Calculated properties

Crystal & Symmetry & Method & Result \\
\hline
Zr$_6$O & P$\bar{3}$1m & r2SCAN meta-GGA & degree of elongation of the equilibrium particle shape 1; Wulff shape flatness 1.02; Wulff area fraction of the main facet family 30 %; surface energy weighted by Wulff facet area fractions 1.79 J m⁻²; energy of formation for a particle 5 nanometres in size -0.572 eV atom⁻¹; sphericity of the Wulff shape 0.96 \\
AgCd$_2$AlTe$_4$ & I$\bar{4}$2m & r2SCAN+rVV10 & degree of elongation of the equilibrium particle shape 1; Wulff shape flatness 1; Wulff area fraction of the main facet family 44 %; surface energy weighted by Wulff facet area fractions 0.42 J m⁻²; energy of formation for a particle 5 nanometres in size -0.347 eV atom⁻¹; sphericity of the Wulff shape 0.94 \\
MnFe3Al2 & Cmmm & r2SCAN meta-GGA & degree of elongation of the equilibrium particle shape 1.11; Wulff shape flatness 1.05; surface energy weighted by Wulff facet area fractions 1.92 J m⁻²; energy of formation for a particle 5 nanometres in size 0.028 eV atom⁻¹; sphericity of the Wulff shape 0.94 \\
K2NiF4-type Sr$_2$RuO$_4$ & - & r2SCAN meta-GGA & degree of elongation of the equilibrium particle shape 1; Wulff shape flatness 1.17; Wulff area fraction of the main facet family 40 %; surface energy weighted by Wulff facet area fractions 0.93 J m⁻²; energy of formation for a particle 5 nanometres in size -2.241 eV atom⁻¹ \\